C6H8Cl2N2Pd (space group P2/c) (+2% biaxial strain in (010), no Poisson relaxation) was studied in B3LYP, where its calculated smallest direct gap equals 3.444 eV. Within HSE06, Cu2CaGeS4 (space group I-42m) is found to have a calculated band gap of 2.58 eV. TaMoS2Se2 (space group P-6m2) was studied in rev-vdW-DF2, where its density equals 6.942 g/cm³, its mean distance to the nearest neighbour equals 2.507 Å, its lattice constant a equals 3.311 Å, its lattice constant c equals 12.57 Å and its mean distance from the Ta site to its 6 nearest neighbours equals 2.475 Å. silver manganese gallium selenide (AgMn2GaSe4) (space group I-42m) was studied in PET-OMat-S (machine-learned potential) (remark: not the ground state), where its bulk modulus equals 50 GPa.